Simulation summary

DFT-LDA predicts that GaAlPbO4 in Cc (remark: doubtful: it includes the strain energy of another functional's geometry) has an excess enthalpy over a mechanical mixture of Ama2 PbGa2O4 and Ama2 PbAl2O4 of 5.389 meV per atom.